Calculations on rhombohedral ordered Mg<sub>0.2</sub>Zn<sub>0.8</sub>O (space group R3m) (under 10 GPa) with PBEsol yield a volume strain ε<sub>V</sub> of -6.035 %.
With PBEsol, we obtain for Sr2ZrTiO6 (space group I4/m) (at 6 GPa) a volume strain ε<sub>V</sub> of -3.309 %.
Calculations on paraelectric LiNbO3 (space group R-3c) (at 4.5 GPa) with PBEsol yield a volume strain ε<sub>V</sub> of -2.735 %.
Calculations on trigonal Ti<sub>2</sub>MoN<sub>3</sub> (space group P-3m1) (under 3 GPa) with PBEsol yield a volume strain ε<sub>V</sub> of -0.906 %.
Calculations on Pb2ZnF6 (space group I4/mmm) (at 2.5 GPa) with rVV10 yield a volume strain ε<sub>V</sub> of -3.091 %.
Calculations on tetragonal LaAgOSe (space group I4<sub>1</sub>md) (under 4 GPa) with PBEsol yield a volume strain ε<sub>V</sub> of -4.646 %.
Calculations on tetragonal Fe<sub>8</sub>Co<sub>7</sub>Ni (space group P4/mmm) (under 6 GPa) with PBE yield a volume strain ε<sub>V</sub> of -2.945 %.
Calculations on D023 hafnium trialuminide (space group I4/mmm) (under 5 GPa) with r²SCAN yield a volume strain ε<sub>V</sub> of -3.917 %.
With r²SCAN, we obtain for trigonal ordered Ta<sub>0.5</sub>Nb<sub>0.5</sub>N (space group P3m1) (under 5 GPa) a volume strain ε<sub>V</sub> of -2.002 %.
Calculations on AlBN2 (space group P3m1) (at 8 GPa) with rev-vdW-DF2 yield a volume strain ε<sub>V</sub> of -3.358 %.
With PBE, we obtain for tetragonal TlInSSe (space group P4/mmm) (under 1 GPa) a volume strain ε<sub>V</sub> of -1.879 %.
With r²SCAN, we obtain for hexagonal Ti<sub>4</sub>CoAlN<sub>2</sub> (space group P-6m2) (under 4.5 GPa) a volume strain ε<sub>V</sub> of -2.288 %.
With r²SCAN, we obtain for hexagonal ordered W<sub>0.375</sub>Mo<sub>0.625</sub>N (space group P-6m2) (under 10 GPa) a volume strain ε<sub>V</sub> of -2.470 %.
Calculations on trigonal VFeC (space group P3m1) (under 2 GPa) with PBEsol yield a volume strain ε<sub>V</sub> of -0.851 %.
Calculations on tetragonal PbTiO<sub>2</sub>S (space group P4/mmm) (under 5 GPa) with PBEsol yield a volume strain ε<sub>V</sub> of -3.736 %.
With PBE, we obtain for tetragonal ordered Hf<sub>0.25</sub>Zr<sub>0.75</sub>S<sub>2</sub> (space group I-42m) (under 1.5 GPa) a volume strain ε<sub>V</sub> of -1.725 %.
With rev-vdW-DF2, we obtain for trigonal Sc<sub>2</sub>Ge<sub>2</sub>Te<sub>5</sub> (space group P-3m1) (under 2 GPa) a volume strain ε<sub>V</sub> of -4.633 %.
With PBEsol, we obtain for tetragonal silver copper sulfide (AgCuS) (space group P4/nmm) (under 8 GPa) a volume strain ε<sub>V</sub> of -6.436 %.
With PBEsol, we obtain for 4H-SiC (space group P63mc) (at 2 GPa) a volume strain ε<sub>V</sub> of -0.881 %.
With PBEsol, we obtain for w-aluminum nitride (under 2.5 GPa) a volume strain ε<sub>V</sub> of -1.205 %.
With PBEsol, we obtain for tetragonal SrSnHf<sub>2</sub>O<sub>6</sub> (space group P4/mmm) (under 2 GPa) a volume strain ε<sub>V</sub> of -1.093 %.
Calculations on chalcopyrite copper indium diselenide (under 0.5 GPa) with PBE yield a volume strain ε<sub>V</sub> of -0.911 %.
Calculations on trigonal GaAl<sub>2</sub>PAs<sub>2</sub> (space group P3m1) (under 1.5 GPa) with PBEsol yield a volume strain ε<sub>V</sub> of -1.870 %.
Calculations on B13N2 (space group R-3m) (at 16 GPa) with r²SCAN yield a volume strain ε<sub>V</sub> of -5.618 %.